formula & space group & method & static ε$_{r}$ \\
\hline
Al$_{2}$Te$_{5}$ & No. 87 & r2SCAN meta-GGA & 19.2 \\